{"formula": "Ge7SSe2Te4", "sg": "#8", "case": "As incorporated on the Te sublattice (As_Te) (site 2 of 4), 1/12 substitution", "xc": "PBEsol", "remark": "doubtful: it relaxed to a cell whose proportions differ from the given one's by over 8%", "substitution energy [eV]": 0.59}
{"formula": "barium magnesium germanide Ba3MgGe2", "sg": "#72", "case": "(010) surface, 15.3 Å slab", "xc": "SevenNet-0+D3(BJ) (machine-learned potential)", "E_surf [J/m²]": 0.31}
{"formula": "Sr-Mg-Sn compound Sr2Mg6Sn3", "sg": "#189", "case": "(10-10) surface, 22.4 Å slab", "xc": "vdW-DF2", "electronic density of states near the Fermi level (within about 0.2 eV) [states/eV per atom]": 0.311}
{"formula": "Zr2Ti3Ni2", "sg": "C2/m", "case": "Co substituting for Ni, 1 in 8", "xc": "PBEsol", "substitution energy [eV]": -0.06}